First-principles data

Crystal & Symmetry & Case & Functional & Remark & Result \\
\hline
a-In–Ga–Zn–O with cation ratio In:Ga:Zn = 5:1:6 & - & In atom (neighbours O at 2.10, 2.13, 2.17, 2.20 and 2.22 Å; nearest metal Zn at 2.99 Å; 2.16 Å from the defect) at an O vacancy with one H 2.7 Å away (charge 0; as H on metal; the missing O was bonded to 1 In and 3 Zn; the metals nearest to the vacant site are Zn at 1.9 Å, Zn at 2.0 Å, In at 2.2 Å, Zn at 2.2 Å and Zn at 3.1 Å) & HSE06 on r2SCAN geometries & not checked against measurements; a learned potential made the glass; it may ionize in a larger cell; this method's Ga and In couplings were 30 to 70% too small in two measured radicals; the isotropic part lacks core polarization; this form is never the stable one in HSE06 & ¹¹⁵In isotropic hyperfine coupling constant 163 MHz; weakest principal hyperfine coupling to the indium-115 nucleus 156 MHz; ¹¹⁵In HFCC (intermediate-magnitude principal component) 157 MHz; ¹¹⁵In hyperfine interaction along the principal axis of strongest coupling 177 MHz \\
a-In–Ga–Zn–O with cation ratio In:Ga:Zn = 1:4:1 & - & O atom (bonded to 2 In and 1 Ga; 3.11 Å from the defect) at an O vacancy (charge +2; the missing O was bonded to 2 Ga and 1 Zn; nearest metals Ga at 2.0 Å, Ga at 2.3 Å, Ga at 2.6 Å, Zn at 2.7 Å and In at 3.4 Å) & r2SCAN meta-GGA & not checked against measurements; a learned potential made the glass; includes a lasting rearrangement of the glass; without the cell's charged background, about 0.2 eV higher per unit of positive charge; with the core hole its sign may differ & O 1s binding energy shift without final-state effects, relative to the O average in the defect-free film 0.41 eV; change in the atom's initial-state O 1s binding energy on introducing the defect 0.28 eV \\
the transition state of the gas-phase ligand exchange CoCl2 + Si2H6 → CoHCl + SiH3SiH2Cl & - & quartet path & ωB97X-D3(BJ) & - & Mayer bond order (MBO) of the additional Co–H bond linking the reactants 0.24; net Hirshfeld charge on the first reactant moiety -0.11 e; net spin population (α − β) on the first reactant moiety 2.80 \\
cubic lanthanum sesquioxide & Ia$\bar{3}$, #206 & tungsten substitutional on lanthanum, Wyckoff 24d, CN = 6 (O), d$_{avg}$ = 2.45 Å & r2SCAN with HSE06 band edges & spin-orbit coupling matters here, and is left out; less sure for a partly filled d or f shell; r2SCAN misplaces the host's 4f levels; the host's gap may be too narrow & (+3/+2) CTL above the VBM 3.19 eV; (+3/+2) CTL below the CBM 1.73 eV; (+2/+1) CTL above the VBM 3.52 eV; (+2/+1) CTL below the CBM 1.40 eV; (+1/0) CTL above the VBM 3.85 eV; (+1/0) CTL below the CBM 1.07 eV \\